Computed values

According to rev-vdW-DF2, the band of the bend of GeH bonded to three Si (4 modes per cell) at the reacting site before the step H* + H* → H2(g) (at neighbouring atoms of two dimers in one row (Ge-H and Ge-H)) on otherwise clean Si(001)-(2×1) surface (2.4 nm² per periodic cell) (remark: not checked against measurements) has an IIR per cell (E ⊥ surface) of 0.0 km/mol. According to PBEsol, the band of the antisymmetric N-H stretch of NH2 bonded to Hf (one mode per cell) at the reacting site after the step O-HfCl3* + NH3 → O-HfCl2(NH2)* + HCl (earlier: HfCl4 binds at O-H and loses Cl as HCl) on alpha-cristobalite SiO2 (101) surface carrying 4.9 × 10¹⁴ single silanols/cm² (1.6 nm² per periodic cell) (remark: not checked against measurements; the product may have lower forms) has an IIR per cell (E ⊥ surface) of 11 km/mol. According to rev-vdW-DF2, the band of the bend of CH bonded to two C (mixed with the C-C stretch of CH bonded to two C; bend of CH bonded to two C and Hf; the 3rd highest in wavenumber of 7 such; one mode per cell) at the reacting site after the step O-H* + Hf(MeCp)2Me(OMe) → O-Hf(MeCp)2(OMe)* + CH4 on hydroxylated α-Al2O3(0001), with 15.3 bridging OH per nm² (1.4 nm² cell) (remark: not checked against measurements; the product may have lower forms) has an IIR per cell (E ⊥ surface) of 0.2 km/mol. According to rev-vdW-DF2, the band of the antisymmetric C-H stretch of CH2 bonded to C and N (2 modes per cell) at the reacting site after the step Ge-H* + Hf(NEtMe)4 → Ge-Hf(NEtMe)3* + HNEtMe on Ge(100)-(2×1), with one H on each dimer atom (1.3 nm² cell) (remark: not checked against measurements; the product may have lower forms) has an IIR per cell (E ⊥ surface) of 18 km/mol. According to PBEsol, the band of the umbrella of CH3 bonded to N (mixed with the antisymmetric deformation of CH3 bonded to Si; 2 modes per cell) at the reacting site after the step N-H* + SiMe2(NMe2)2 → N-SiMe2(NMe2)* + HNMe2 on β-Si3N4(0001) with 6.0 NH2/nm² and 6.0 NH/nm² (1.5 nm² per periodic cell) (remark: not checked against measurements; the product may have lower forms; rough, from few k-points) has a sum of the two in-plane components of the infrared intensity per cell of 3.4 km/mol. At the r2SCAN+rVV10 level, the band of the O-H stretch of hydrogen-bonded OH bonded to two Hf (the higher in wavenumber of 2 such; one mode per cell) at the reacting site before the step (O)2HfCl2* + H2O → (O)2HfCl(OH)* + HCl (earlier: HfCl4 binds at O-H and loses Cl as HCl, then the grafted group loses Cl as HCl to another O-H) on hydroxyl-terminated monoclinic HfO2(-111) with 2.3 terminal and 2.3 bridged OH per nm² (1.3 nm² per periodic cell) (remark: not checked against measurements) shows an IIR per cell (E ⊥ surface) of 16 km/mol. At the rev-vdW-DF2 level, the band of the bend of OH bonded to Ga (mixed with the bend of OH bonded to two Ga; the 3rd highest in wavenumber of 4 such; one mode per cell) on hydroxylated β-Ga2O3(010) slab carrying 5.8 bridging and 5.8 terminal OH groups per square nanometer (1.4 nm² per periodic cell) (remark: not checked against measurements) shows an IIR per cell (E ⊥ surface) of 10 km/mol. At the PBEsol level, the band of the bend of NH bonded to three Al (the lower in wavenumber of 2 such; one mode per cell) at the reacting site before the step N-H* + Hf(NEtMe)4 → N-Hf(NEtMe)3* + HNEtMe on AlN(10-10) fully covered with Al–NH2 and N–H groups (one adsorbate per top-layer Al or N) (0.9 nm² per periodic cell) (remark: not checked against measurements; rough, from few k-points) shows a sum of the two in-plane components of the infrared intensity per cell of 360 km/mol. According to PBEsol, the band of the S-H stretch of SH2 bonded to Zn (the 4th highest in wavenumber of 6 such; one mode per cell) on zinc-blende ZnS(110) with 1 ML of H2S (one per surface Zn), one-third dissociated into SH and H (1.2 nm² per periodic cell) (remark: not checked against measurements) has an IIR per cell (E ⊥ surface) of 2.6 km/mol.